Simulation summary

With DFT-LDA, we obtain for Cu2S2Se2TiZn (Fmm2) a formation energy of -0.69 eV atom⁻¹.
Calculations on Zr2IrCo3 (R-3m) with HISS (remark: without LO-TO splitting) yield a maximum zone-center phonon frequency (no LO-TO splitting) of 320 cm⁻¹.
Calculations on Mg2PdZr (P4/mmm) with hybrid DFT (HSE06) (remark: doubtful) yield an average Fermi velocity of 4.144 10⁵ m/s.
With r2SCAN+D3(BJ)-ATM, we obtain for CaO5Sn2 (C2/c) (remark: without LO-TO splitting) a maximum zone-center phonon frequency (no LO-TO splitting) of 794 cm⁻¹.